DFT results

formula; symmetry; theory; Coulomb repulsion μ* for phonons of 25 meV
CaIrAl2; Cmcm; a calculation of the electrons' pair interaction (RPA screening on LDA's bands, with Morel-Anderson retardation); 0.10